Task: estimate the LDA result for Al4AsP3 [P-43m] (remark: doubtful: it includes the strain energy of another functional's geometry).
Answer: mixing enthalpy with respect to F4̄3m AlAs and F4̄3m AlP 5.039 meV/atom